First-principles data

crystal, space group, case, functional, remark, result
tetragonal tungstic oxide, P4/ncc, "(1 0 0) facet, film 8.0 angstroms in thickness", PET-OMAD-S (machine-learned potential), -, surface energy 0.91 J/m2
hafnium monosilicide, -, "(001) film, approximately 8 Å thick, with Zr on the outermost Hf sites", DFT-PBE, -, density of states within about 0.2 eV of the Fermi level 0.840 states/eV per atom
TiSiC2, P3m1, -, DFT (LDA), doubtful, mean electron effective mass 0.25 m_e
nickel diarsenide, -, "(001) film, approximately 9 Å thick, with Pd on the outermost Ni sites", DFT-PBE, -, density of states within about 0.2 eV of the Fermi level 0.500 states/eV per atom
Ba₄Zn₃CdO₄Se₄, Pm, -, DFT-PBE, -, calculated band gap 0.60 eV
chalcopyrite BeSiAs2, I-42d, "neutral As vacancy, 32-atom cell, from the pure elements", PET-OMat-S (machine-learned potential), -, formation energy 3.04 eV
Al3Sc4N7, C2/m, -, DFT-PBE, -, volume 10.3 Å³/atom
AlIn₃Sb₂As₂, Cmm2, -, DFT-PBEsol, -, bulk modulus 50 GPa